At the r²SCAN+rVV10 level, Ga2CrTe4 (space group P-3m1) shows a Cr NQCC (absolute value) of 1.23 MHz and a highest NQR transition frequency for Cr of 0.617 MHz.